First-principles data

| Compound | Case | Functional | Remark | Result |
|---|---|---|---|---|
| monoclinic HfO$_2$ | Sn$_{\mathrm{Hf}}$–N$_{\mathrm{i}}$, C1-symmetric defect at the 3-fold O site, q = 0 | RPBE at r2SCAN's lattice | - | N–O bond length at the defect 1.339 Å |
| the gas-phase oxidative addition Co(CO)2(NO) + HCl → CoHCl(CO)2(NO) | - | ωB97X-D3(BJ) | spin-contaminated; the path may end in a higher isomer of the product | net atomic charge of Co in the product from Hirshfeld population analysis 0.03 e |